Simulation summary

| Crystal | Symmetry | System | Functional | Remark | Change in volume [%] |
|---|---|---|---|---|---|
| ScCuCr2S4 | P4/mmm | at 5 GPa | r2SCAN | - | -5.756 |
| L11 CuPt | - | P = 9 GPa | PBEsol | - | -3.520 |
| 2H-LiNbS$_{2}$ | - | P = 4 GPa | PBE | - | -4.392 |
| Co$_{5}$Ge$_{6}$HfNi | Cmm2 | P = 10 GPa | r2SCAN | doubtful: the cells may be in different spin or electronic states, so their differences needn't come from the stated change | -5.678 |
| Cs$_{2}$Cu$_{2}$Se$_{4}$Ti | P4$_{2}$/mcm | P = 1 GPa | PBEsol | - | -2.801 |
| BiHf$_{2}$NaO$_{6}$ | P4/mmm | P = 10 GPa | r2SCAN | - | -4.864 |
| ordered PbGe$_{0.5}$Sn$_{0.5}$ | P3m1 | P = 3 GPa | r2SCAN | - | -6.666 |
| AsBiGa$_{2}$ | P$\bar{4}$m2 | P = 1 GPa | r2SCAN | - | -1.780 |